* Ag diffusion along the Ru(0001)/Ti-terminated TiN(111) coincidence interface, coincidence-site match of 16:13 surface cells, θ = 13.9°, TiN strain 0.3%, 0.3%: RPBE (remark: the same calculation in r2SCAN missed its lab check; an idealized interface) migration barrier of the pair of substitutional Ag and a vacancy on Ru sites (along [2-1-10]) 2.23 eV, migration barrier of the pair of substitutional Ag and a vacancy on Ru sites (along [01-10]) 2.23 eV